When an O atom (bonded to 1 In, 1 Ga and 1 Zn; 3.32 Å from the defect) at an O vacancy (charge +2; the missing O was bonded to 2 Ga and 1 Zn; nearest metals Ga at 2.1 Å, Zn at 2.2 Å, Ga at 2.6 Å, Zn at 3.0 Å and In at 3.2 Å) in amorphous InGaZnO4 is calculated with r²SCAN (remark: such values missed their lab check; a learned potential made the glass), the C_Q(¹⁷O) is 5.44 MHz and the electric field gradient asymmetry parameter is 0.89.